Task: estimate the r2SCAN+rVV10 result for europium dibromide in P4/n.
Answer: stiffness matrix element C11 60.1 GPa, stiffness matrix element C12 23.1 GPa, stiffness matrix element C13 17.2 GPa, stiffness matrix element C33 40.8 GPa, stiffness matrix element C44 14.5 GPa and stiffness matrix element C66 16.6 GPa

Q: What does r²SCAN give for VPd4Au in Pmmm?
A: The stiffness matrix element C44 is 95.5 GPa, the stiffness matrix element C55 is 37.5 GPa and the stiffness matrix element C66 is 88.5 GPa.

Q: What does r²SCAN give for LaScCu2Ge2 in P-3m1?
A: The stiffness matrix element C11 is 201 GPa, the stiffness matrix element C12 is 58.1 GPa, the stiffness matrix element C13 is 57.9 GPa, the stiffness matrix element C33 is 132 GPa, the stiffness matrix element C44 is 60.9 GPa and the stiffness matrix element C14 is 17.8 GPa.

Q: What does r2SCAN+rVV10 give for Ba2PdSb2 in C2/m?
A: The stiffness matrix element C46 is 1.7 GPa.